DFT results

CCSD(T)//PBE0-D3(BJ) gives the gas-phase reaction SiMe3(NMe2) + NH3 → SiMe2(NH2)(NMe2) + CH4 (remark: not checked against measurements; the barrier from the reactants' complex may be much higher) a Δ‡H (one step, 298 K, from separated reactants) of 213.7 kJ/mol.
PBE0-D3(BJ) gives the gas-phase reaction Si2H6 + H2O → SiH2(SiH3)(OH) + H2 (remark: not checked against measurements; the barrier from the reactants' complex may be much higher) a Δ‡H (one step, 298 K, from separated reactants) of 140.3 kJ/mol and an Eyring activation entropy of one step at 298 K and 1 bar, with separated reactants as reference of -130 J/(mol K).
ωB97M(2)//PBE0-D3(BJ) predicts that the gas-phase reaction SiH2(NMe2)2 + NH3 → SiH2(NH2)(NMe2) + HNMe2 (remark: not checked against measurements; the barrier from the reactants' complex may be much higher) has a Δ‡H (one step, 298 K, from separated reactants) of 106.4 kJ/mol.
CCSD(T)//ωB97X-D3(BJ) predicts that the gas-phase conversion of TiF₄ to TiClF₃ via protonolysis by HCl with release of HF (remark: the same calculation in ωB97M-V missed its lab check on activation energies; its basis overbinds saddles with such heavy atoms, so the barrier is probably too low) has an activation enthalpy at 298 K relative to the separated reactants on the singlet surface of 47.9 kJ/mol.
CCSD(T)//PBE0-D3(BJ) predicts that the gas-phase reaction ZnMe(OEt) → ZnHMe + MeCHO (remark: not checked against measurements) has a H_TS − H_reactants at 298 K, single step of 142.9 kJ/mol.
PBE0-D3(BJ)//ωB97X-D3(BJ) predicts that the gas-phase reaction SiCl(CH3)3 + SiH(OSiH3)3 → SiH(CH3)3 + SiCl(OSiH3)3 (second reactant: a molecular model of a hydride; surface modeled: silica) (remark: not checked against measurements) has an activation enthalpy at 298 K relative to the separated reactants on the singlet surface of 158.4 kJ/mol.
ωB97M(2)//ωB97M-V gives the gas-phase reaction Ru(hfac)2(CO)2 + H2 → RuH(hfac)(CO)2 + Hhfac (hfac: hexafluoroacetylacetonato) (remark: not checked against measurements; the saddle lies below the separated products; oxidative addition wasn't searched) a Δ‡H (one step, 298 K, from separated reactants) of 77.5 kJ/mol.
rev-vdW-DF2//PBE0-D3(BJ) predicts that the gas-phase reaction SiCl3N(CH3)2 → CH3NCH2 + SiHCl3 (remark: the same calculation in ωB97M-V missed its lab check on main-group barriers) has a transition-state enthalpy relative to reactants at 298 K, one step of 282.1 kJ/mol.
ωB97M(2)//PBE0-D3(BJ) gives the gas-phase reaction SbH2(OEt) → SbH + EtOH (remark: not checked against measurements; the products need a change of spin) a H_TS − H_reactants at 298 K, single step of 195.3 kJ/mol.
CCSD(T)//ωB97X-D3(BJ) predicts that the bimolecular gas-phase addition step N₂H₄ + WO₂Cl₂ → WO(NH₂NH)(OH)Cl₂ (remark: not checked against measurements; its basis overbinds saddles with such heavy atoms, so the barrier is probably too low) has an activation enthalpy at 298 K relative to the separated reactants on the singlet surface of 39.8 kJ/mol.
r2SCAN-D4//PBE0-D3(BJ) gives the gas-phase reaction Sb(NEt2)3 → SbH(NEt2)2 + EtN=CHMe (remark: not checked against measurements) a H_TS − H_reactants at 298 K, single step of 223.5 kJ/mol.
ωB97M-V//PBE0-D3(BJ) predicts that the gas-phase reaction CdMe2 + HF → CdMeF + CH4 (remark: not checked against measurements; the barrier from the reactants' complex may be much higher) has a Δ‡H (one step, 298 K, from separated reactants) of 33.8 kJ/mol, a G_TS − ΣG(separated reactants) at 298 K and 1 bar, one step of 67 kJ/mol, a G_TS − ΣG(separated reactants) at 500 K and 1 bar, one step of 91 kJ/mol and a G_TS − ΣG(separated reactants) at 700 K and 1 bar, one step of 115 kJ/mol.
PBE0-D3(BJ)//ωB97X-D3(BJ) predicts that the gas-phase ligand exchange Pt(CH3)2(cod) + BH3 → PtH(CH3)(cod) + BH2CH3 (cod: 1,5-cyclooctadiene) (remark: not checked against measurements) has an activation enthalpy at 298 K relative to the separated reactants on the singlet surface of -22.3 kJ/mol.
CCSD(T)//ωB97X-D3(BJ) gives the abstraction ZnCl₂(g) + SiH₃(g) → ZnCl(g) + SiH₃Cl(g) (remark: the same calculation in ωB97M-V missed its lab check on activation energies; its basis overbinds saddles with such heavy atoms, so the barrier is probably too low) a Δ‡H at 298 K (doublet PES, referenced to separated reactants) of 16.0 kJ/mol.
r2SCAN-D4//PBE0-D3(BJ) gives the gas-phase reaction SiF3(OtBu) → SiF3(OH) + Me2C=CH2 (remark: not checked against measurements) a H_TS − H_reactants at 298 K, single step of 183.5 kJ/mol.
ωB97M-V//ωB97X-D3(BJ) gives the gas-phase ligand exchange SiCl4 + Al(C2H5)3 → SiCl3CH2CH3 + Al(C2H5)2Cl (remark: not checked against measurements) an activation enthalpy at 298 K relative to the separated reactants on the singlet surface of 69.6 kJ/mol.
PW6B95-D3(BJ)//ωB97X-D3(BJ) gives the gas-phase silylation NbBr5 + SiH4 → Nb(SiH3)Br4 + HBr (remark: not checked against measurements) an activation enthalpy at 298 K relative to the separated reactants on the singlet surface of 101.8 kJ/mol.
ωB97M-V//ωB97X-D3(BJ) gives the gas-phase ligand exchange WF6 + SiH2I2 → WF5I + SiH2FI (remark: not checked against measurements) an activation enthalpy at 298 K relative to the separated reactants on the singlet surface of 124.9 kJ/mol.
ωB97M-V//PBE0-D3(BJ) gives the gas-phase reaction MoCpMe(CO)3 + SiH4 → MoCpH(CO)3 + SiH3Me (remark: not checked against measurements; oxidative addition wasn't searched) a Δ‡H (one step, 298 K, from separated reactants) of 198.5 kJ/mol, a G_TS − ΣG(separated reactants) at 298 K and 1 bar, one step of 242 kJ/mol, a G_TS − ΣG(separated reactants) at 500 K and 1 bar, one step of 273 kJ/mol and a G_TS − ΣG(separated reactants) at 700 K and 1 bar, one step of 304 kJ/mol.
ωB97M(2)//PBE0-D3(BJ) gives the gas-phase reaction Ir(EtCp)(chd) → Ir(CH3)(chd) + cyclo[C(CH2)CHCHCHCH] (chd: 1,3-cyclohexadiene) (remark: the same calculation in ωB97M-V missed its lab check on main-group barriers; the saddle lies below the separated products) a transition-state enthalpy relative to reactants at 298 K, one step of 321.7 kJ/mol.
ωB97M(2)//PBE0-D3(BJ) predicts that the gas-phase reaction AlH2(CH3CH(CH3)O) → AlH3 + CH3C(CH3)O (remark: the same calculation in ωB97M-V missed its lab check on main-group barriers; the saddle lies below the separated products) has a transition-state enthalpy relative to reactants at 298 K, one step of 131.6 kJ/mol.
ωB97M(2)//PBE0-D3(BJ) predicts that the gas-phase reaction Ag(NEtMe) → Ag(NHMe) + C2H4 (remark: not checked against measurements; the program warned about an electronic state) has a H_TS − H_reactants at 298 K, single step of 216.7 kJ/mol.
ωB97M(2)//PBE0-D3(BJ) predicts that the gas-phase reaction Ta(NtBu)(NMe2)3 + NH3 → Ta(NtBu)(NH2)(NMe2)2 + HNMe2 (remark: not checked against measurements; the barrier from the reactants' complex may be much higher) has a Δ‡H (one step, 298 K, from separated reactants) of 28.5 kJ/mol.
ωB97M-V//PBE0-D3(BJ) predicts that the gas-phase reaction BiH2(OH) → BiH + H2O (remark: not checked against measurements; the products need a change of spin) has a H_TS − H_reactants at 298 K, single step of 158.3 kJ/mol, a single-step barrier height in Gibbs free energy at 298 K and 1 bar of 158 kJ/mol, a single-step barrier height in Gibbs free energy at 500 K and 1 bar of 158 kJ/mol and a single-step barrier height in Gibbs free energy at 700 K and 1 bar of 158 kJ/mol.
ωB97M-V//PBE0-D3(BJ) predicts that the gas-phase reaction Ga(iPr)Cl2 → GaHCl2 + propene (remark: this method missed its lab check) has a H_TS − H_reactants at 298 K, single step of 194.9 kJ/mol, a single-step barrier height in Gibbs free energy at 298 K and 1 bar of 198 kJ/mol, a single-step barrier height in Gibbs free energy at 500 K and 1 bar of 200 kJ/mol and a single-step barrier height in Gibbs free energy at 700 K and 1 bar of 201 kJ/mol.
ωB97M(2)//PBE0-D3(BJ) gives the gas-phase reaction Sn(tBu)(NMe2)3 + H2O → Sn(tBu)(NMe2)2(OH) + HNMe2 (remark: not checked against measurements; the reactants first form a complex; the barrier from the reactants' complex may be much higher) a Δ‡H (one step, 298 K, from separated reactants) of -3.9 kJ/mol.
ωB97M-V//ωB97X-D3(BJ) predicts that the gas-phase oxidative addition of NH₃ to RhCl(CO) to form RhH(NH₂)Cl(CO) (remark: this method missed its lab check on activation energies) has a ΔH‡ (298 K, triplet path, vs. separated reactants) of 122.3 kJ/mol.
optB88-vdW//PBE0-D3(BJ) predicts that the gas-phase reaction NHCHCHNH → NHCHCN + H2 (remark: the same calculation in ωB97M-V missed its lab check on main-group barriers) has a transition-state enthalpy relative to reactants at 298 K, one step of 371.3 kJ/mol.
ωB97M-V//ωB97X-D3(BJ) predicts that the gas-phase reaction HfI4 + Si(OH)(OSiH3)3 → Hf(OSi(OSiH3)3)I3 + HI (second reactant: a molecular model of a lone silanol; surface modeled: silica) (remark: not checked against measurements; another of the model's groups binds in the highest saddle, which may lie too low) has an activation enthalpy at 298 K relative to the separated reactants on the singlet surface of -23.6 kJ/mol.
PW6B95-D3(BJ)//ωB97X-D3(BJ) predicts that the gas-phase oxidative addition of HCl to Rh(acac) to give RhH(acac)Cl (acac: acetylacetonate) (remark: the same calculation in ωB97M-V missed its lab check on activation energies; a ground state's spin is unsure) has a ΔH‡ (298 K, triplet path, vs. separated reactants) of -41.9 kJ/mol.
CCSD(T)//PBE0-D3(BJ) predicts that the gas-phase reaction La(OiPr)3 → La(OH)(OiPr)2 + propene (remark: not checked against measurements) has a H_TS − H_reactants at 298 K, single step of 273.6 kJ/mol.
ωB97M-V//PBE0-D3(BJ) predicts that the gas-phase reaction TeHPh → Te + C6H6 (remark: not checked against measurements; the products need a change of spin) has a H_TS − H_reactants at 298 K, single step of 136.2 kJ/mol, a single-step barrier height in Gibbs free energy at 298 K and 1 bar of 140 kJ/mol, a single-step barrier height in Gibbs free energy at 500 K and 1 bar of 142 kJ/mol and a single-step barrier height in Gibbs free energy at 700 K and 1 bar of 145 kJ/mol.